First-principles data

| Compound | Symmetry | Theory | Result |
|---|---|---|---|
| Fe2RuIr6 | P-1 | r2SCAN | calculated Eg 0.0 eV |
| Ca4Ti4GeSi3O20 | P1 | r2SCAN | elastic tensor component C44 49.9 GPa; elastic tensor component C55 65.6 GPa; elastic tensor component C66 94.9 GPa; elastic tensor component C14 -0.4 GPa; elastic tensor component C15 0.4 GPa; elastic tensor component C16 45.4 GPa |